DFT results

According to rev-vdW-DF2 on r2SCAN+rVV10 geometries, the reaction As-As + HF → As-F + H-As of one molecule with one As-As bond in amorphous As$_{2}$Se$_{3}$ network (at one 2.57 Å bond picked for a low product, with the attacked As bonded to 2 Se and 1 As, and the leaving As to 2 Se and 1 As at angles of 97° and 98° to the bond) (remark: barely checked against measurements; a learned potential made the glass; other bonds change too; probably about 0.2 eV too low, to judge by coupled cluster on molecules; a higher saddle may lie on the way) has a transition-state energy (relative to the free gas and the empty glass) of 1.35 eV and an activation barrier (from the molecule's lowest state beside the bond) of 1.59 eV.
According to PBE0-D3(BJ) on r2SCAN+rVV10 geometries, the reaction Si-N + HCl → Si-Cl + H-N of one molecule with one Si-N bond in amorphous Si$_{4}$O$_{5}$N$_{2}$ network (one site picked for a low product, d(Si–N) = 1.84 Å, CN(attacked Si) = 3 O + 1 N, CN(leaving N) = 3 Si, ∠Si–N–Si = 110° and 142° to this bond) (remark: barely checked against measurements; a learned potential made the glass; probably about 0.2 eV too low, to judge by coupled cluster on molecules) has a transition-state energy (relative to the free gas and the empty glass) of 1.62 eV and an activation barrier (from the molecule's lowest state beside the bond) of 0.07 eV.
At the r2SCAN+rVV10 level, the reaction Si-O + H2S → Si-SH + H-O of one molecule with one Si-O bond in amorphous La$_{2}$Si$_{2}$O$_{7}$ network (for one representative 1.66 Å Si–O bond, attacked Si coordinated by 4 O, leaving O by 2 Si, Si–O–Si angle 118°) (remark: barely checked against measurements; a learned potential made the glass; other bonds change too; probably about 0.2 eV too low, to judge by coupled cluster on molecules; the search is unsure in glasses with a metal; the highest of 2 saddles; a higher saddle may lie on the way) shows a transition-state energy (relative to the free gas and the empty glass) of 2.42 eV.
At the r2SCAN on r2SCAN+rVV10 geometries level, the reaction Si-Si + HCl → Si-Cl + H-Si of one molecule with one Si-Si bond in a-Si:H with C_H = 10 at.% (simulation cell: H$_{12}$Si$_{108}$) (selected typical bond: 2.41 Å, target Si coordination: 4 Si, leaving Si coordination: 4 Si, angles to the bond at the leaving atom: 90°, 107°, 118°) (remark: barely checked against measurements; a learned potential made the glass; other bonds change too; some cells of the glass have a lower form; probably about 0.2 eV too low, to judge by coupled cluster on molecules; the highest of 2 saddles) shows a transition-state energy (relative to the free gas and the empty glass) of 0.84 eV.